Computed values

CsRbCa2As2 (P4mm) by r2SCAN+rVV10 shifted to the HSE06 gap → calculated absorption onset relative to the band gap 0.43 eV, optical absorption edge at 10 μm⁻¹ (direct transitions only) 2.78 eV, coefficient of direct absorption for 589 nm light 0.00 per μm, ideal PCE at 0.5 μm absorber thickness (direct transitions only) 10.5 %